Simulation summary

* Cu$_2$PdGeSe$_4$ in I$\bar{4}$2m, antimony substituting for selenium, 1-in-16 replacement: DFT-PBEsol mean density of states in a window of roughly ±0.4 eV centred on E$_F$ 0.504 states/eV per atom
* Sc$_3$Pd$_{12}$Sb in P4/mmm, neutral scandium-on-palladium antisite (site 4 of 5), 32-site supercell: DFT-r2SCAN mean density of states in a window of roughly ±0.4 eV centred on E$_F$ 0.314 states/eV per atom
* YPd4P2 in P42/mnm, neutral Pd-on-P antisite, 28-atom cell: MS1 mean density of states in a window of roughly ±0.4 eV centred on E$_F$ 0.547 states/eV per atom
* PtAu$_3$ in C2/m, neutral platinum vacancy defect, 32-site supercell: r2SCAN+SOC mean density of states in a window of roughly ±0.4 eV centred on E$_F$ 0.314 states/eV per atom
* LaIn2Sn in P4/mmm, Sr substituting for La, 1 in 8: DFT-PBEsol mean density of states in a window of roughly ±0.4 eV centred on E$_F$ 0.505 states/eV per atom
* LaRuNiGa$_2$ in P4/nmm, neutral ruthenium-on-gallium antisite (5-fold site), 30-site supercell: DFT-HSE06 mean density of states in a window of roughly ±0.4 eV centred on E$_F$ 0.509 states/eV per atom
* Y$_6$GaTe$_5$ in C2/m, neutral yttrium vacancy defect (site 1 of 2), 36-site supercell: r2SCAN+SOC mean density of states in a window of roughly ±0.4 eV centred on E$_F$ 0.362 states/eV per atom
* CoNi$_2$Ir in P4/mmm: vdW-DF2 mean density of states in a window of roughly ±0.4 eV centred on E$_F$ 1.367 states/eV per atom, spin polarization near E$_F$ -34.16 %, highest spin moment of any atom 1.724 Bohr magnetons
* LaIr in P6$_3$/mmc, strontium substituting for lanthanum, 1-in-16 replacement: DFT-HSE06 mean density of states in a window of roughly ±0.4 eV centred on E$_F$ 0.304 states/eV per atom
* HfTaSb$_2$ in P2$_1$: DFT-PBEsol mean density of states in a window of roughly ±0.4 eV centred on E$_F$ 0.501 states/eV per atom, polycrystalline shear modulus in the Voigt-Reuss-Hill approximation 70.07 GPa, Hill Young's modulus E$_H$ 180.2 GPa, maximum zone-centre vibrational frequency of the computational cell 209.6 cm-1, energy relative to the composition-weighted average of HfSb and TaSb in their P213 forms -6.064 meV per atom, ν (Hill average) 0.286
* HfPt$_6$Cu in P4/mmm: SOGGA mean density of states in a window of roughly ±0.4 eV centred on E$_F$ 0.789 states/eV per atom
* Ti3VN4 in Pm-3m: SCAN (remark: doubtful: the cells may be in different spin or electronic states, so their differences needn't come from the stated change) mean density of states in a window of roughly ±0.4 eV centred on E$_F$ 0.467 states/eV per atom, energy relative to the composition-weighted average of TiN and VN in their Fm$\bar{3}$m forms -26.14 meV per atom